Crystal; Space group; Method; Remark; Energy relative to the Pc structure [meV/atom]
Ag3BiSe4; No. 121; vdW-DF3-opt2; doubtful: it includes the strain energy of another functional's geometry; -19.47